DFT results

PET-OMat-S (machine-learned potential) predicts that rhombohedral Ni<sub>3</sub>InSnSe<sub>2</sub> [No. 166] has a shear modulus (VRH average) of 35.00 GPa, an aggregate Young's modulus Y (VRH) of 91.37 GPa, a c<sub>11</sub> of 117.4 GPa, a c<sub>12</sub> of 50.92 GPa, a c<sub>13</sub> of 60.31 GPa and a c<sub>33</sub> of 128.9 GPa.
DFT (r2SCAN) predicts that trigonal NbMoSeTe<sub>3</sub> [No. 156] (+3% (0001) biaxial strain) has a net magnetic moment μ of 0.14 Bohr magnetons per atom.
r²SCAN0 predicts that orthorhombic InAlAsSb [No. 25] (-3.6% biaxial strain parallel to (100), zero out-of-plane strain) has a calculated minimum direct band gap of 2.022 eV.
PET-OMAD-S (machine-learned potential) gives trigonal Ta<sub>2</sub>Ti<sub>2</sub>CN [No. 156] (remark: doubtful: the cell is unstable against strain in DFT) an incompressibility of 189 GPa.